DFT results

HSE06 gives the Ta3In(110) surface in No. 123 (film thickness 4.8 Å) (remark: doubtful: it includes the strain energy of another functional's geometry) a surface energy γ of 2.00 J/m².
LDA gives the (11-20) surface of CdGaAsS in R3m (12.1 Å film) (remark: doubtful: it includes the strain energy of another functional's geometry) a surface energy γ of 0.70 J/m².